DFT results

According to rev-vdW-DF2//r²SCAN+rVV10, the etch step (*O)3Si(OH) + H2O(g) → (*O)2Si(OH)2 + *OH (H2O breaking the Si-O back bond, with a neighbouring group of the surface as the proton's relay) on amorphous SiO2 with a surface concentration of 1.4 free –OH sites/nm² (at the Si that starts bonded to O at 1.62, O at 1.64, O at 1.64 and O at 1.66 Å, whose 1.64 Å bond breaks, 1.45 nm² cell) (remark: not checked against measurements; one patch of a glass that a learned potential made; one site of one small amorphous model; the surface is metastable, as it has a lower form) has an adsorption energy ΔE_ads of the unreacted species (more negative = more strongly bound) of -0.97 eV and an energy change on forming the product from the separated reactants at the most favourable site identified of -1.70 eV. At the rev-vdW-DF2//r²SCAN+rVV10 level, the etch step (*Ge)2(*GeF)GeF + HCl(g) → (*Ge)2GeClF + *GeHF (HCl breaking the Ge-Ge dimer bond) on Ge(100)-2×1 with the dangling bond of every dimer atom saturated by one F (1.28 nm² cell) (remark: not checked against measurements) shows an adsorption energy ΔE_ads of the unreacted species (more negative = more strongly bound) of -0.31 eV and a ΔE_rxn from isolated reactants to product of -0.91 eV.